Simulation summary

r2SCAN meta-GGA predicts that a (100)-oriented surface of cubic Os₆La₄O₁₉ (space group I23) (2 O termination above O) has an E_vac − EF of 4.6 eV.

r2SCAN meta-GGA gives a (111)-oriented surface of cubic CdCu₄Ho (space group F-43m) (a half layer of Cd termination above Cu) an E_vac − EF of 4.2 eV.

r2SCAN meta-GGA gives a (001)-oriented surface of tetragonal GaIn₉Ca₂ (space group P4/mmm) (InGa termination above 2 In) an E_vac − EF of 4.1 eV.

r2SCAN meta-GGA predicts that the (10-10) surface of YNi6Si4 (space group P-6m2) (ending in half a plane of Y over 2 Ni) has an E_vac − EF of 3.4 eV.

r2SCAN meta-GGA gives a (100)-oriented surface of monoclinic AlGa₂Ca₈ (space group C2/m) (Ca termination above Ca and Ga) an E_vac − EF of 2.5 eV.

r2SCAN meta-GGA predicts that a (100)-oriented surface of orthorhombic Pd₂As (space group Cmc2₁) (Pd₂As termination above Pd₂As) has an E_vac − EF of 4.8 eV.

r2SCAN meta-GGA gives the (110) surface of Mg2Ir5AlB2 (space group P4/mbm) (ending in MgIr2 over B) an E_vac − EF of 4.8 eV.

r2SCAN meta-GGA gives a (001)-oriented surface of orthorhombic Mn₃Si (space group Pmmn) (2 Mn termination above Si) an E_vac − EF of 4.2 eV.

r2SCAN meta-GGA predicts that a (001)-oriented surface of monoclinic Pd₅As (space group C2/m) (2 Pd termination above Pd) has an E_vac − EF of 4.5 eV.

r2SCAN meta-GGA predicts that a (001)-oriented surface of monoclinic NbSb₂ (space group C2/m) (Sb termination above Nb) has an E_vac − EF of 4.8 eV.

r2SCAN meta-GGA gives a (001)-oriented surface of orthorhombic ScY (space group Pmma) (Y termination above Sc) an E_vac − EF of 3.2 eV.

r2SCAN meta-GGA predicts that a (10-11)-oriented surface of rhombohedral Zr₃C (space group R-3m) (Zr termination above C) has an E_vac − EF of 3.1 eV.

r2SCAN meta-GGA gives the (001) surface of Nb2VC2 (space group C2/m) (ending in V over NbC) an E_vac − EF of 3.2 eV.

r2SCAN meta-GGA gives a (114)-oriented surface of tetragonal Co₄Fe₃Si (space group I4/mmm) (Co4Fe3Si termination above Co4Fe3Si) an E_vac − EF of 4.8 eV.

r2SCAN meta-GGA gives a (10-10)-oriented surface of hexagonal Al₂Pt₃Sr (space group P6/mmm) (SrPt termination above Al) an E_vac − EF of 3.6 eV.

r2SCAN meta-GGA predicts that a (100)-oriented surface of orthorhombic Zn₄PtPdLa₂ (space group Amm2) (Zn termination above LaPd) has an E_vac − EF of 4.0 eV.

r2SCAN meta-GGA predicts that a (100)-oriented surface of tetragonal CuNb₄Si (space group P4/mcc) (Cu termination above Nb) has an E_vac − EF of 4.2 eV.

r2SCAN meta-GGA predicts that a (10-11)-oriented surface of hexagonal Al₇Mn₃Sc₃Si₅ (space group P6₃/mmc) (3 Si termination above Sc) has an E_vac − EF of 4.2 eV.

r2SCAN meta-GGA gives a (100)-oriented surface of tetragonal Pt₅Co₄ (space group I4/mmm) (a half layer of Co₂Pt termination above 3 Pt) an E_vac − EF of 4.9 eV.

r2SCAN meta-GGA predicts that a (111)-oriented surface of orthorhombic Rh₈Sr₃B₆ (space group Fmmm) (B termination above Sr) has an E_vac − EF of 3.2 eV.

r2SCAN meta-GGA gives the (211) surface of TbFe4P12 (space group Im-3) (ending in P over P and P) an E_vac − EF of 5.1 eV.

r2SCAN meta-GGA predicts that a (111)-oriented surface of tetragonal Ga₃Co (space group P4₂/mnm) (a half layer of Ga termination above Ga) has an E_vac − EF of 4.3 eV.

r2SCAN meta-GGA gives a (001)-oriented surface of tetragonal NbP (space group I4₁md) (Nb termination above P) an E_vac − EF of 4.1 eV.

r2SCAN meta-GGA gives a (0001)-oriented surface of hexagonal Nb₃NiSe₆ (space group P6₃22) (a half layer of Ni termination above 3 Se) an E_vac − EF of 4.8 eV.

r2SCAN meta-GGA gives a (001)-oriented surface of orthorhombic CuPtLa₂ (space group Pmc2₁) (a half layer of La termination above Cu) an E_vac − EF of 2.7 eV.

r2SCAN meta-GGA gives the (100) surface of CoPd3Cu2 (space group P4/mmm) (ending in 3 Pd over CoCu2) an E_vac − EF of 4.4 eV.

r2SCAN meta-GGA gives a (110)-oriented surface of tetragonal Cd₄HgO₅ (space group I4/m) (HgO termination above CdO) an E_vac − EF of 5.2 eV.

r2SCAN+rVV10 predicts that the (001) surface of Ba2Zn (space group I4/mmm) (ending in Ba over Zn) has an E_vac − EF of 2.7 eV.

r2SCAN meta-GGA predicts that a (110)-oriented surface of L12 Ni₃Mn (a half layer of Ni termination above MnNi) has an E_vac − EF of 4.3 eV.

r2SCAN meta-GGA gives the (0001) surface of Gd2Tl (space group P63/mmc) (ending in GdTl over Gd) an E_vac − EF of 3.5 eV.

r2SCAN meta-GGA predicts that the (100) surface of MgWRu2 (space group Fm-3m) (ending in half a plane of Ru over MgW) has an E_vac − EF of 3.8 eV.

r2SCAN meta-GGA predicts that the (10-11) surface of CaNbO3 (space group R3c) (ending in O over Ca) has an E_vac − EF of 1.8 eV.